Q: What does r²SCAN+U give for eveite Mn₂AsO₅H?
A: The stiffness coefficient c44 is 28.6 GPa, the stiffness coefficient c55 is 22.5 GPa and the stiffness coefficient c66 is 44.7 GPa.

Q: What does r²SCAN+rVV10 give for HfRb₂Br₅F [I4mm]?
A: The magnitude of e²qQ/h at the Hf site is 2107 MHz, the Hf NQR frequency ν_NQR (highest line) is 452 MHz, the principal EFG component Vzz at the F site is 1.63 ×10²¹ V/m² and the asymmetry parameter of the electric field gradient at F is 0.00.

Q: What does r²SCAN+rVV10 give for U₂AgRb₂S₆ [C2/m]?
A: The Rb 4p PDOS per atom integrated over occupied states is 6.0, the rubidium 4p band centre (filled states only, valence band top at zero) is -11.45 eV, the Ag 4d PDOS per atom integrated over occupied states is 9.9, the silver 4d band centre (filled states only, valence band top at zero) is -3.57 eV, the U 6d PDOS per atom integrated over occupied states is 2.5 and the U 5f PDOS per atom integrated over occupied states is 2.8.

Task: estimate the DFT-r2SCAN result for Sr2NpO2N2 [I4/mmm].
Answer: energy above the convex hull 2 meV/atom, E_coh per atom 5.57 eV atom⁻¹, crystal density 6.92 g cm⁻³ and formation energy with SOC -2.289 eV atom⁻¹

Task: estimate the DFT-r2SCAN result for Al₂Ga₅La₅ [C2/m].
Answer: La 5d PDOS per atom integrated over occupied states 2.2, La 5d-band center vs. EF (occupied states) -1.56 eV, La 4f PDOS per atom integrated over occupied states 0.1, La 4f-band center vs. EF (occupied states) -1.10 eV, Ga 4s PDOS per atom integrated over occupied states 1.1 and Ga 4s-band center vs. EF (occupied states) -6.16 eV

Task: estimate the DFT-r2SCAN result for Pd3PtGe4 [Pm].
Answer: absorptive part of the interband relative permittivity at 0.5 eV 46, absorptive part of the interband relative permittivity at 0.75 eV 37, absorptive part of the interband relative permittivity at 1 eV 26, absorptive part of the interband relative permittivity at 1.25 eV 23, absorptive part of the interband relative permittivity at 1.5 eV 23 and absorptive part of the interband relative permittivity at 2 eV 22

Q: What does DFT-r2SCAN give for Au₁₀LaBa [Pmmm]?
A: The absorptive part of the interband relative permittivity at 0.5 eV is 78, the absorptive part of the interband relative permittivity at 0.75 eV is 38, the absorptive part of the interband relative permittivity at 1 eV is 19, the absorptive part of the interband relative permittivity at 1.25 eV is 13, the absorptive part of the interband relative permittivity at 1.5 eV is 11 and the absorptive part of the interband relative permittivity at 2 eV is 9.3.

Task: estimate the DFT-r2SCAN result for Ga₃Pd₂Y [P6/mmm].
Answer: product of resistivity and electron mean free path along the least favourable axis 13.3 ×10⁻¹⁶ Ω m²

Q: What does DFT-r2SCAN give for ZnCuPd₆ [P4/mmm]?
A: The Pd 4d PDOS per atom integrated over occupied states is 9.4, the Pd 4d-band center vs. EF (occupied states) is -2.67 eV, the Cu 3d PDOS per atom integrated over occupied states is 9.8, the Cu 3d-band center vs. EF (occupied states) is -2.20 eV, the Zn 3d PDOS per atom integrated over occupied states is 10 and the Zn 3d-band center vs. EF (occupied states) is -7.05 eV.

Task: estimate the DFT-r2SCAN result for Ni₄Sc₃P₄ [Immm] (remark: metallic, and in good metals electrons carry most of the heat).
Answer: bulk/shear modulus ratio 1.64, vl 7.25 km/s, transverse sound velocity 4.20 km/s, vm 4.66 km/s, characteristic Debye temperature Θ 586 K and κ_min 1.5 W/(m·K)

Q: What does r²SCAN+rVV10 give for AgMo6Te6 [C2/m]?
A: The mean Bader basin volume V_Bader of Ag is 20.1 Å^3, the mean Bader basin volume V_Bader of Mo is 15.2 Å^3 and the mean Bader basin volume V_Bader of Te is 35.8 Å^3.

Task: estimate the DFT-r2SCAN result for WSc₂Si₂ [P4/mbm].
Answer: principal EFG component Vzz at the Sc site -1.87 ×10²¹ V/m², asymmetry parameter of the electric field gradient at Sc 0.23, magnitude of e²qQ/h at the Sc site 9.95 MHz, Sc NQR frequency ν_NQR (highest line) 2.12 MHz, principal EFG component Vzz at the W site 33.3 ×10²¹ V/m² and asymmetry parameter of the electric field gradient at W 0.00

Task: estimate the r²SCAN+U result for ordered scheelite-type Mo₂FeBi₃O₁₂.
Answer: bulk modulus K 82 GPa

Q: What does r²SCAN+rVV10 give for AgLaCaTe₃ [P2₁/m]?
A: The tellurium 5s band centre (filled states only, valence band top at zero) is -10.55 eV, the Te 5p PDOS per atom integrated over occupied states is 4.8 and the tellurium 5p band centre (filled states only, valence band top at zero) is -2.03 eV.

Task: estimate the DFT-r2SCAN result for TmTbS₄ [Cm].
Answer: energy separation between the two highest valence bands 0.00 eV

Task: estimate the DFT-r2SCAN result for K2PuOs3O12 [C2].
Answer: cell volume per atom 15 Å^3/atom